First-principles data

ordered In₀.₈Al₀.₂As [Cm] was studied in HSEsol, where its calculated electronic band gap equals 0.77 eV.
ordered Sn₀.₅Ge₀.₅TiO₄ [Pmmm] (+1.6% uniaxial strain along [001]) was studied in HSE, where its calculated electronic band gap equals 3.04 eV.
Within GGA-PBE, Ni₂LaSi [R3̄m] is found to have a calculated electronic band gap of 0.00 eV.
Within HSEsol, TaScAl₂O₇ [Cmmm] is found to have a calculated electronic band gap of 3.54 eV.
HgPb₂H₆ [I4/mmm] was studied in GGA-PBEsol, where its calculated electronic band gap equals 0.00 eV.
Al₂Sc [Fd3̄m] (on the lattice of ScCo2) was studied in GGA-PBEsol, where its calculated electronic band gap equals 0.00 eV. When unstrained Al2Sc (C15 (Cu2Mg type), Fd-3m) is measured, the band gap is 0 eV (a metal, no gap).
Within AM05, Ga₃PSb₂ [P3m1] is found to have a calculated electronic band gap of 0.00 eV.
TeO₂ [Pmc2₁] was studied in HSE06@PBE, where its calculated electronic band gap equals 4.40 eV. Experiment gives TeO2 (P41212) an optical gap of 3.5 eV.
Within HSE06@PBE, Na2CO3 [C2/m] is found to have a calculated electronic band gap of 5.67 eV.
AlN [F-43m] (+2.4% uniaxial strain along [111], other dimensions held) was studied in SCAN, where its calculated electronic band gap equals 3.84 eV. Experimentally, unstrained AlN (zinc blende, F-43m) has a band gap of 5.34 eV (indirect).
Within r²SCAN, HfPbCSn [P3m1] (on the lattice of GePbCSn) is found to have a calculated electronic band gap of 0.00 eV.
ordered W₀.₂₅Mo₀.₇₅S₂ [Pmm2] was studied in DFT-LDA, where its calculated electronic band gap equals 0.80 eV.